First-principles data

- monoclinic Ag6 Hg1 In1 Mg4 (P2/m): GGA-PBEsol volume 18.0 Å³ per atom
- orthorhombic Al4 Cu1 Ni2 (Amm2), (010) face, 4.1 Å film: r²SCAN mean distance to the nearest neighbour 2.476 Å, distance between the film's outermost nuclei 2.870 Å, shortest distance between two atoms 2.390 Å
- tetragonal Ca5 Mg1 (P4/mmm), neutral V_Ca (site 3 of 3), 24-atom cell, Ca-rich: r²SCAN formation energy 1.26 eV
- monoclinic Pt2 Y3 Zn9 (C2/m), neutral V_Zn (8-fold site), 28-atom cell: r²SCAN mean outward shift of the defect site's first shell of neighbours -0.028 Å, largest shift of a host atom 0.226 Å
- Ag1 Cu5 Pt4, (101)-oriented film, about 8 Å thick ({501} on the underlying tetragonal axes), with Ni for the outermost Cu: HSE06 (remark: doubtful) work function 4.75 eV
- tetragonal B2 Ta3 (P4/mbm), (101) face, 4.3 Å film: r²SCAN density of states within about 0.2 eV of the Fermi level 0.618 states/eV per atom
- monoclinic Ba6 Bi2 K3 O3 Sb1 (C2/m): HSE06 calculated band gap 0.74 eV
- monoclinic As1 H1 Sr1 (P21/m), (110) face, 6.3 Å film: GGA-PBEsol ionization potential 3.71 eV
- monoclinic Hf2 S8 Ta1 Zr1 (P2/m), neutral V_S (site 3 of 4), 24-atom cell, from the pure elements: r²SCAN+D3(BJ) formation energy 4.55 eV
- cubic Mn1 Zn4 Zr1 (F-43m), neutral V_Mn, 24-atom cell: PBEsol+DMFT largest lasting moment of a d shell in the paramagnet 2.318 μB, largest instantaneous moment of a d shell 2.934 μB
- monoclinic Cu5 Pd3 Sn3 (Cm): r²SCAN+rVV10 volume 14.9 Å³ per atom
- InCrS3 (Cmc21): r²SCAN (remark: doubtful: it includes the strain energy of another functional's geometry) formation energy -0.86 eV per atom
- ZrCuGa (Pnma), (010) surface, 4.1 Å film: GAM (remark: doubtful: it includes the strain energy of another functional's geometry) surface energy 1.68 J/m²
- tetragonal Cd6 Cu1 In1 O8 (P-42m), neutral V_O (next to 3 Cd and 1 In), 32-atom cell, from the pure elements: r²SCAN formation energy 3.35 eV
- monoclinic Cs1 F4 Sb1 (C2): HSE06 calculated widest gap near the Fermi level 5.709 eV, calculated gap between filled and empty levels 5.709 eV
- orthorhombic Mo3 Ti1 (Immm), (010) face, 8.8 Å film: LDA calculated band gap 0.00 eV